DFT results

1. CrFeNi2 [I4/mmm], j: 0.7, double counting: fixed, kelvin: 600: PBEsol+DMFT at 600 K with J = 0.7 eV and a fixed double counting share of the density of states projected onto magnetic ions at the poorer gap edge in dynamical mean-field theory (0 if there is no gap or a wide band sets it) 0.0 %